crystal	space group	system	theory	remark	result
Y2PdGe	P21/m	-	GGA-PBEsol	-	volume 22.3 Å³/atom
Cu3PS4 (copper thiophosphate)	P-43m	neutral copper vacancy (VCu), calculated in a cell of 32 atoms	DFT-LDA	-	density of states within about 0.4 eV of the Fermi level 0.358 states/eV per atom
AgCu2PS4	Pmn21	carbon-for-phosphorus substitution (CP), dopant: C, 25%	HSE	-	calculated gap between filled and empty levels 0.000 eV
Ta2VO6	P42/mnm	-	MS1	not the ground state	largest spin moment on one atom 2.455 μB
güggenite (MgCu2O3)	-	arsenic-for-oxygen substitution (AsO) (4-fold site), substituted fraction x = 1/24	GGA-PBEsol	-	density of states within about 0.4 eV of the Fermi level 0.365 states/eV per atom
La2PdCu3As4	C222	lithium-for-copper substitution (LiCu) (4-fold site), substituted fraction x = 1/9	r2SCAN+SOC	doubtful: it includes the strain energy of another functional's geometry	substitution energy -1.19 eV
BaAgSbSe3	P21/m	-	r²SCAN	doubtful	hole mass (harmonic mean over directions) 0.935 m_e
Y2Cu3GaGe4	P-4m2	neutral Y-on-Ge antisite (site 2 of 3), 30-atom cell	GGA-PBEsol	-	density of states within about 0.4 eV of the Fermi level 0.360 states/eV per atom
KRhSe2	P-3m1	(10-10) surface, 6.6 Å film	GGA-PBEsol	-	ionization potential 4.39 eV
Cs2MnCl6	Fm-3m	(110) face, 14.3 Å thin film	GGA-PBEsol	-	ionization potential 6.77 eV
CsSrBr3 (cesium strontium bromide)	R3c	(11-20) face, 4.2 Å thin film	SCAN+rVV10	-	electron affinity 1.89 eV
In5AlN5As	P1	zinc-for-indium substitution (ZnIn) (site 3 of 5), substituted fraction x = 1/10	HSE	-	density of states within about 0.4 eV of the Fermi level 0.029 states/eV per atom
KTaO3	C2/c	neutral Ta vacancy (6-fold site), 40-atom cell, from the pure elements	GGA-PBEsol	-	formation energy 12.09 eV
RhAl6Ge2	P-62m	(10-10) face, 17.5 Å thin film	GGA-PBEsol	-	density of states within about 0.2 eV of the Fermi level 0.296 states/eV per atom
CaCoCuGe2	I-4m2	neutral Ge-on-Co antisite, 25-atom cell	HSEsol	doubtful: the cells may be in different spin or electronic states, so their differences needn't come from the stated change	density of states within about 0.4 eV of the Fermi level 0.236 states/eV per atom; spin polarisation near the Fermi level 3.12 %; net spin moment of the cell 6.448 μB; largest spin moment on one atom 1.687 μB
HfGe	Cmcm	-	r2SCAN+D3(BJ)+SOC	doubtful: it includes the strain energy of another functional's geometry	formation energy -0.71 eV/atom
BaAgSn	P4/nmm	neutral barium vacancy (VBa), 24-atom simulation cell, with respect to the elemental phases	optB88-vdW	doubtful: it includes the strain energy of another functional's geometry	formation energy 2.86 eV
Hf3Ti2Se8Te2	Cm	freestanding sheet, 2-layer-thick film	rev-vdW-DF2	doubtful	work function 5.29 eV
Y3Pt2Ni	P21/m	(001) face, 10.5 Å thin film	r²SCAN	-	density of states within about 0.2 eV of the Fermi level 0.680 states/eV per atom
Ga3Al3P5Sb	P3m1	neutral gallium vacancy (VGa) (site 1 of 3), 36-atom simulation cell, with respect to the elemental phases	HSE	doubtful: it includes the strain energy of another functional's geometry	formation energy 4.81 eV
PtGaS	P21	-	GGA-PBEsol	-	elastic Debye temperature 333.8 K
Mg2Sc3Ni2	Cmmm	-	GGA-PBEsol	-	formation energy -0.26 eV/atom
VRuCoSi3	R3m	palladium-for-ruthenium substitution (Pd_Ru), substituted fraction x = 1/4	r²SCAN	-	substitution energy 0.20 eV
HgZnS2	Pna21	(010) face, 7.9 Å thin film	HISS	-	electron affinity 3.90 eV